Computed values

According to DFT-r2SCAN, GdCoPb$_2$Si (space group Fmm2, No. 42) has a B$_0$ of 78 GPa. At the DFT-HSE06 level, CuAl$_2$O$_4$ (space group I4$_1$/amd, No. 141) shows an average DOS within approximately ±0.4 eV of the Fermi level of 0.000 states/eV per atom and a highest spin magnetic moment among all atomic sites of 0.821 μ_B.